DFT results

| Crystal | Case | Theory | Remark | Stable charge across the gap of Si0.75Ge0.25 [e] |
|---|---|---|---|---|
| an O vacancy near the interface of HfO2/SiO2 on Si0.75Ge0.25(001) strained to Si | 0.9 Å into the amorphous SiO2 from interface 1, the upper (001) face of Si0.75Ge0.25 against SiO2, at a site bonded to 2 Si | r2SCAN meta-GGA | one site in one model; shallow levels aren't counted | 0.00 |
| SiO<sub>2</sub> on Si<sub>0.75</sub>Ge<sub>0.25</sub>(001) strained to the silicon lattice | Si dangling bond (backed by two Si and one Ge, a centre of the Pb family) with As in place of the Si near the interface, 0.9 Å into the Si0.75Ge0.25 from interface 1 | HISS | one site in one model; shallow levels aren't counted | 0.00 |